Calculated properties

SevenNet-l3i5 (machine-learned potential) run on In₂AlGaO₆ (R3) finished: elastic Debye temperature θD = 522.0 K
GGA-PBEsol run on FeMn₃ (Pm-3m) finished: elastic Debye temperature θD = 651.8 K
GGA-PBEsol run on Na3AsS4 (P-421c) finished: elastic Debye temperature θD = 212.3 K
MACE-MPA-0 (machine-learned potential) run on TaYO₄ (P2₁) finished: elastic Debye temperature θD = 459.7 K
SevenNet-l3i5 (machine-learned potential) run on Hf₂SrBaO₆ (Cmmm) finished: elastic Debye temperature θD = 469.9 K
MACE-MPA-0+D3(BJ) (machine-learned potential) run on Y3NbO7 (Cmcm) finished: elastic Debye temperature θD = 563.8 K
PBE+D3(BJ) run on AuAgK₄P₂ (C2/m) finished: elastic Debye temperature θD = 213.7 K
GGA-PBEsol run on zinc-blende GeC (F-43m) finished: elastic Debye temperature θD = 727.4 K
DFT-LDA run on InGaAl2Sb4 (Pm) finished: elastic Debye temperature θD = 257.1 K
GGA-PBEsol run on ZrSiN₂O (Cc) finished: elastic Debye temperature θD = 493.1 K
GGA-PBE run on AlGaInN₃ (P3m1) finished: elastic Debye temperature θD = 545.7 K
SevenNet-0 (machine-learned potential) run on GaIn₄PAs₄ (Imm2) finished: elastic Debye temperature θD = 218.4 K
PET-OMat-S (machine-learned potential) run on Na2BrCl (P4/mmm) finished: elastic Debye temperature θD = 247.7 K
PET-OMat-S+D3(BJ) (machine-learned potential) run on BiSb₃Te₆ (Pm) finished: elastic Debye temperature θD = 158.3 K